DFT results

Q³ α-cristobalite SiO<sub>2</sub>(101) surface (4.9 SiOH nm⁻²), band of the antisymmetric N-C stretch of CH3 bonded to N (mixed with the rock of CH3 bonded to N; skeletal bend at Si bonded to two C, N and O; one mode per cell) at the reacting site after the step O-H* + SiMe2(NMe2)2 → O-SiMe2(NMe2)* + HNMe2, cell covering 1.6 square nanometres | r2SCAN+rVV10 (remark: such values missed their lab check in r2SCAN+rVV10; the product may have lower forms) | harmonic frequency: 1152 1/cm
single W adatom on the Cu_0.75In_0.25 top layer of Cu(100) | r2SCAN+rVV10 (remark: this method missed its lab check on metal adatoms; functionals disagree on its spin; the added element's arrangement is assumed; one such structure, met by chance) | E<sub>ads</sub> (free-atom reference) after it has entered or rearranged the surface: -4.914 eV